Calculated properties

At the r2SCAN meta-GGA level, an extra Sn atom in amorphous La2O3 (charge 0, mean over cells' lowest sites) (remark: this method missed its lab check; a learned potential made the glass) shows a shortest interatomic distance from Sn of 2.10 Å.